Simulation summary

[r2SCAN] Sr(N3)Cl in P21/m: volume = 17.0 Å³/atom